compound & space group & case & theory & remark & result \\
\hline
CH/W(110) & - & lateral cell area: 1.14 nm² & rev-vdW-DF2 & - & work function at a coverage of 7.0 per nm² 4.32 eV; Bader net charge per adsorbed species (mean) at 7.0/nm² -0.99 e; work function at a coverage of 8.8 per nm² 4.41 eV; Bader net charge per adsorbed species (mean) at 8.8/nm² -0.95 e; work function at a coverage of 10.5 per nm² 4.44 eV; Bader net charge per adsorbed species (mean) at 10.5/nm² -0.92 e \\
F-adsorbed Al(110) (θ = 13.3 F/nm², initially adsorbate-free surface) & - & A = 0.90 nm² per surface cell & RPBE//r2SCAN+rVV10 & a rebuilt layer, which a real surface needn't reach; r2SCAN+rVV10 missed its lab check on level shifts & work function 4.80 eV; work-function difference, modified minus unmodified surface 0.77 eV \\
osmium & P6$_3$/mmc, hexagonal & unsupported Ø 1.5 nm nanowire with [0001] axial orientation, made, 54 atoms per unit cell & RPBE on rescaled r2SCAN geometries & this method missed its lab check on elements' work functions & work function 4.83 eV \\
pseudomorphic Os on bare MgO(100) & - & 3 monolayers & r2SCAN+rVV10 & - & work function 5.12 eV; min. distance, first deposited layer to substrate oxygen atoms 2.16 Å; atoms-in-molecules (AIM) charge per atom of the first layer -0.22 e; magnitude of the topmost atomic layer's Hirshfeld magnetic moment per atom (spin only) 1.02 μB; surface-layer d-band centre with respect to the Fermi level -1.25 eV \\
molybdenum & Im$\bar{3}$m, cubic & free-standing (111) nanofilm (thickness 3 nm), 33-atomic-layer-thick film & r²SCAN & this method missed its lab check on elements' work functions & work function 4.01 eV \\
Zn lattice-matched in-plane to an Cu(111) substrate & - & overlayer coverage Θ = 1 monolayer & r2SCAN+rVV10 & - & work function 4.62 eV; min. distance, first deposited layer to substrate copper atoms 2.66 Å; atoms-in-molecules (AIM) charge per atom of the first layer 0.05 e; magnitude of the topmost atomic layer's Hirshfeld magnetic moment per atom (spin only) 0.00 μB \\
tantalum metal & Im$\bar{3}$m, cubic & free-standing (110) nanofilm (thickness 0.94 nm), 4-atomic-layer-thick film & PBEsol on rescaled r2SCAN geometries & this method missed its lab check on elements' work functions & work function 4.88 eV \\
adsorbed layer of CO on Si-terminated CoSi$_2$(111) & - & lateral cell area: 1.12 nm² & rev-vdW-DF2 & - & work function at a coverage of 0.9 per nm² 5.25 eV; Bader net charge per adsorbed species (mean) at 0.9/nm² -0.30 e; work function at a coverage of 3.6 per nm² 5.38 eV; Bader net charge per adsorbed species (mean) at 3.6/nm² -0.29 e; work function at a coverage of 5.4 per nm² 5.45 eV; Bader net charge per adsorbed species (mean) at 5.4/nm² -0.28 e \\
ruthenium metal & P6$_3$/mmc, hexagonal & free-standing (0001) nanofilm (thickness 1.71 nm), thickness: 8 atomic layers, adsorbate: O (ordered, top side only), coverage: 7.9 atoms/nm² & PBEsol on rescaled r2SCAN geometries & this method missed its lab check on elements' work functions & work function Φ averaged over both faces 5.42 eV \\
Sb adatom on free-standing graphene with a hexavacancy (one six-membered ring missing) whose 6 rim atoms are replaced by O & - & adsorption configuration, supercell of 66 atoms excluding the adatom & r2SCAN+rVV10 & - & work function of the atom-bearing side 4.18 eV \\
NO adsorbed on Al/Ir-terminated IrAl(110) & - & lateral cell area: 1.02 nm² & rev-vdW-DF2 & - & work function at a coverage of 1.0 per nm² 5.04 eV; Bader net charge per adsorbed species (mean) at 1.0/nm² -0.27 e; work function at a coverage of 3.9 per nm² 5.16 eV; Bader net charge per adsorbed species (mean) at 3.9/nm² -0.94 e; work function at a coverage of 5.9 per nm² 5.31 eV; Bader net charge per adsorbed species (mean) at 5.9/nm² -0.91 e \\
Fe lattice-matched in-plane to an Au(110) substrate & - & 3 atomic layers thick & r2SCAN+rVV10 & two layers have merged into one denser, buckled layer & work function 4.25 eV; min. distance, first deposited layer to substrate gold atoms 2.67 Å; atoms-in-molecules (AIM) charge per atom of the first layer 0.38 e; magnitude of the topmost atomic layer's Hirshfeld magnetic moment per atom (spin only) 3.12 μB; surface-layer d-band centre with respect to the Fermi level -1.24 eV \\
initially bare NiSi(010), in the setting Pnma, whose b is the shortest axis, after adsorbing 10.6 Br per nm² & - & 1.13 nm² cell & RPBE//r2SCAN+rVV10 & a rebuilt layer, which a real surface needn't reach; the starting surface has a lower form & work function 4.84 eV; work-function difference, modified minus unmodified surface 0.30 eV \\
adsorbed layer of nitrogen atoms on the Si termination of C49-TiSi$_2$(021) (lattice constants a < c < b) & - & lateral cell area: 1.36 nm² & rev-vdW-DF2 & the surface itself rearranges & work function at a coverage of 9.6 per nm² 4.45 eV; Bader net charge per adsorbed species (mean) at 9.6/nm² -2.06 e \\
initially bare TiN(100), after adsorbing 8.4 Cl per nm² & - & 0.71 nm² cell & RPBE//r2SCAN+rVV10 & - & work function 5.89 eV; work-function difference, modified minus unmodified surface 3.25 eV \\
pseudomorphic Pb on Mo(100) & - & 1 monolayer & r2SCAN+rVV10 & the slab's magnetism may be an artefact & work function 4.60 eV; min. distance, first deposited layer to substrate molybdenum atoms 3.12 Å; atoms-in-molecules (AIM) charge per atom of the first layer -0.06 e; magnitude of the topmost atomic layer's Hirshfeld magnetic moment per atom (spin only) 0.01 μB \\
single Sr atom on free-standing monolayer 1H-TaS$_2$ with a single Ta vacancy & - & adsorption configuration, supercell of 47 atoms excluding the adatom & rev-vdW-DF2 & - & work function of the atom-bearing side 4.41 eV \\
clean (111) surface of iridium & - & slab cell with a surface area of 1.02 nm² & r2SCAN+rVV10 & - & work function 5.63 eV \\
clean (111) surface of copper & - & full inhibitor layer of butyltrihydroxysilane (bound by Si(nBu)(OH)3 → SiC4H11O3* + ½ H2), inhibitor coverage 5.4 nm⁻² (molecules), 1.48 nm² cell & r2SCAN+rVV10 & some protons have moved & work function 4.00 eV \\
atomic Al on the Al/Ni-terminated NiAl(110) surface & - & lateral cell area: 0.94 nm² & rev-vdW-DF2 & lies above a mixture of thinner and denser layers in rev-vdW-DF2 & work function at a coverage of 10.7 per nm² 4.60 eV; Bader net charge per adsorbed species (mean) at 10.7/nm² 0.35 e \\
Pd lattice-matched in-plane to an Nb(110) substrate & - & overlayer coverage Θ = 1 monolayer & r2SCAN+rVV10 & - & work function 4.26 eV; min. distance, first deposited layer to substrate niobium atoms 2.67 Å; atoms-in-molecules (AIM) charge per atom of the first layer -0.48 e; magnitude of the topmost atomic layer's Hirshfeld magnetic moment per atom (spin only) 0.00 μB; surface-layer d-band centre with respect to the Fermi level -2.38 eV \\
SiF* on Si-terminated PtSi(011) (axis setting b < a < c) & - & lateral cell area: 1.58 nm² & rev-vdW-DF2 & lies above a mixture of thinner and denser layers in rev-vdW-DF2 & work function at a coverage of 5.1 per nm² 5.73 eV; Bader net charge per adsorbed species (mean) at 5.1/nm² 0.25 e \\
Pd lattice-matched in-plane to an Ir(111) substrate & - & 3 atomic layers thick & r2SCAN+rVV10 & - & work function 5.35 eV; min. distance, first deposited layer to substrate iridium atoms 2.74 Å; atoms-in-molecules (AIM) charge per atom of the first layer 0.01 e; magnitude of the topmost atomic layer's Hirshfeld magnetic moment per atom (spin only) 0.17 μB; surface-layer d-band centre with respect to the Fermi level -1.88 eV \\
initially bare Pt(111), after adsorbing 1.2 O per nm² & - & 0.80 nm² cell & rev-vdW-DF2//r2SCAN+rVV10 & r2SCAN+rVV10 missed its lab check on level shifts; r2SCAN+rVV10's magnetism here may be an artefact & work function 5.97 eV; work-function difference, modified minus unmodified surface 0.04 eV \\
overlayer of SiCl on Si-terminated TiSi(210) (b < c < a setting) & - & lateral cell area: 0.97 nm² & rev-vdW-DF2 & - & work function at a coverage of 6.2 per nm² 5.14 eV; Bader net charge per adsorbed species (mean) at 6.2/nm² -0.26 e; work function at a coverage of 7.2 per nm² 5.45 eV; Bader net charge per adsorbed species (mean) at 7.2/nm² -0.25 e; work function at a coverage of 9.2 per nm² 5.44 eV; Bader net charge per adsorbed species (mean) at 9.2/nm² -0.22 e \\
pseudomorphic Ta on bare θ-TaN(0001), ending in Ta & - & 3 atomic layers thick & r2SCAN+rVV10 & the slab's magnetism may be an artefact & work function 5.04 eV; min. distance, first deposited layer to substrate tantalum atoms 2.85 Å; atoms-in-molecules (AIM) charge per atom of the first layer 0.03 e; magnitude of the topmost atomic layer's Hirshfeld magnetic moment per atom (spin only) 0.00 μB; surface-layer d-band centre with respect to the Fermi level 1.23 eV \\
Ir lattice-matched in-plane to an Ti(0001) substrate & - & overlayer coverage Θ = 1 monolayer & r2SCAN+rVV10 & the slab's magnetism may be an artefact & work function 4.64 eV; min. distance, first deposited layer to substrate titanium atoms 2.55 Å; magnitude of the topmost atomic layer's Hirshfeld magnetic moment per atom (spin only) 0.00 μB; surface-layer d-band centre with respect to the Fermi level -1.89 eV \\
Os lattice-matched in-plane to an Al(110) substrate & - & 3 atomic layers thick & r2SCAN+rVV10 & the first layer mixes with or tears the substrate; a form with a torn or sheared substrate is lower & work function 4.39 eV; min. distance, first deposited layer to substrate aluminum atoms 2.59 Å; magnitude of the topmost atomic layer's Hirshfeld magnetic moment per atom (spin only) 0.00 μB; surface-layer d-band centre with respect to the Fermi level -1.76 eV \\
adlayer of tmeda on Al/Co-terminated CoAl(110) & - & 1.6 nm² cell, tmeda: tetramethylethylenediamine & rev-vdW-DF2 & - & work function at a coverage of 0.6 per nm² 3.77 eV; Bader net charge per adsorbed species (mean) at 0.6/nm² -0.18 e; work function at a coverage of 1.3 per nm² 3.09 eV; Bader net charge per adsorbed species (mean) at 1.3/nm² -0.21 e; work function at a coverage of 1.9 per nm² 3.23 eV; Bader net charge per adsorbed species (mean) at 1.9/nm² -0.12 e \\
an adlayer of CHC on Al-terminated θ-CuAl2(001) & - & 1.46 nm² cell & rev-vdW-DF2 & the surface itself rearranges & work function at a coverage of 2.7 per nm² 3.93 eV; Bader net charge per adsorbed species (mean) at 2.7/nm² -2.72 e; work function at a coverage of 6.2 per nm² 3.80 eV; Bader net charge per adsorbed species (mean) at 6.2/nm² -2.57 e; work function at a coverage of 10.9 per nm² 3.52 eV; Bader net charge per adsorbed species (mean) at 10.9/nm² -1.92 e \\
pseudomorphic W overlayer on clean TiN(100) & - & 2 atomic layers thick & r2SCAN+rVV10 & - & work function 4.29 eV; min. distance, first deposited layer to substrate nitrogen atoms 2.11 Å; atoms-in-molecules (AIM) charge per atom of the first layer 0.09 e; magnitude of the topmost atomic layer's Hirshfeld magnetic moment per atom (spin only) 0.00 μB; surface-layer d-band centre with respect to the Fermi level 0.20 eV \\
single K atom on free-standing monolayer 1H-TaS$_2$ with one S of the top layer substituted by O & - & binding site reached from above, in-plane periodic sheet, 48 atoms per cell excluding the adatom & rev-vdW-DF2 & - & work function of the atom-bearing side 4.88 eV \\